With revPBE, we obtain for YSeH in P-6m2, #187 a hole effective mass (harmonic mean over directions) of 0.226 m_e.

Calculations on the niobium tungsten rhenium sulfide NbW2ReS8 in Pmm2, #25 (+1.6% uniaxial deformation along [001]) with GGA-PBEsol yield a hole effective mass (harmonic mean over directions) of 0.690 m_e.

With GGA-PBEsol, we obtain for the sodium scandium telluride NaScTe2 in I4/mcm, #140 (with the lattice vectors of NaAlTe2) a hole effective mass (harmonic mean over directions) of 0.526 m_e.

With GGA-PBEsol, we obtain for natisite-type Li2TiSiO5 (ε_biax = +1.5% in the (001) plane, all other strains zero) a hole effective mass (harmonic mean over directions) of 1.512 m_e, an E_strained − E_unstrained of 3.883 meV atom⁻¹ and an average in-plane stress (tensile positive) of 4.536 GPa.

Calculations on A-type Y2O3 in P-3m1 (+1% biaxial strain in the (0001) plane, other dimensions held) with GGA-PBEsol yield a hole effective mass (harmonic mean over directions) of 0.881 m_e.

Calculations on InBAsP in Pmn21, #31 with r²SCAN+D3(BJ) yield a hole effective mass (harmonic mean over directions) of 0.217 m_e.

Calculations on NbReS2Se2 in Cm, #8 with PBE+D3(BJ) yield a hole effective mass (harmonic mean over directions) of 0.779 m_e.

Calculations on the potassium indium bromide KInBr2 in P-3m1, #164 with LAK (remark: doubtful) yield a hole effective mass (harmonic mean over directions) of 1.652 m_e.

Calculations on the cadmium zinc niobium sulfide CdZnNb2S7 in C2, #5 (biaxially strained by -1.5% in the (001) plane) with GGA-PBEsol yield a hole effective mass (harmonic mean over directions) of 0.468 m_e, an E_strained − E_unstrained of 1.837 meV atom⁻¹ and an average in-plane stress (tensile positive) of -0.688 GPa.

Calculations on PbBr2 in P42/mnm (+1% biaxial strain in the (001) plane) with r²SCAN yield a hole effective mass (harmonic mean over directions) of 0.801 m_e.

With GGA-PBEsol, we obtain for the lithium bismuth niobium oxide Li2BiNbO6 in R-3, #148 a hole effective mass (harmonic mean over directions) of 2.063 m_e.

Calculations on a sheet of Ge4SSeTe2 (+3% biaxial strain in its plane) with GGA-PBE yield a hole effective mass (harmonic mean over directions) of 0.340 m_e.